DFT results

Ni replacing Si at the (114)[1-10] STGB in C11b WSi2, substituting on the most open Si site, one solute atom per 0.82 nm² | r2SCAN (remark: not checked against measurements) | segregation energy from substitutional solution in the WSi2 bulk (negative when the solute is bound) -0.83 eV
Mg substituting for Si at the coincidence interface of tetragonal WSi2(110) with Ti-terminated TiN(111), substituting on the most open Si site, one solute atom per 0.71 nm², matched at 4:9 surface cells, rotated by 0.2°, TiN strained by 1.2% and 0.4% | r2SCAN (remark: not checked against measurements; an idealized interface, with no sites tried inside the TiN) | segregation energy from substitutional solution in the WSi2 bulk (negative when the solute is bound) 0.19 eV